{"formula": "short-circuited Ru(0001)/Pca2_1-Hf0.5Zr0.5O2(111)/Ru(0001) heterostructure", "case": "6 cation planes thick, ordered alloy, hcp Ru strained to fit the film, abrupt single-domain model, polarization counted from cubic fluorite, with Nb in place of all the outermost cations and 1/2 O added for each outermost cation at its top interface, polarized away from the top interface, at the interface that the polarization points toward", "xc": "r2SCAN+rVV10", "remark": "not checked against measurements", "number of contacts per unit area between film Hf and electrode Ru atoms [per nm²]": 13.3, "shortest distance from a film hafnium atom to an electrode ruthenium atom [angstrom]": 2.97, "mean contact distance between the film's hafnium and the electrode's ruthenium atoms [angstrom]": 3.28}